Computed values

Compound & Case & Method & Remark & Absolute vacuum-level difference between the two surfaces [eV] \\
\hline
substrate-free ZrO$_{2}$ film 5 cation layers thick, cut parallel to the (211) plane of the antipolar Pbca crystal & indexed on a 10.1 × 5.3 × 5.1 Å cell, with 3 HF taken up on each face per 91 Å² cell & PBEsol on r²SCAN+rVV10 geometries & not checked against measurements; sensitive to the arrangement of H & 0.00 \\
free-standing rutile (P42/mnm) GeO$_{2}$(100) slab with 6 cation layers & 2×2 cell, with 3 HF taken up on each face per 51 Å² cell & r²SCAN on r²SCAN+rVV10 geometries & not checked against measurements; sensitive to the arrangement of H & 0.53 \\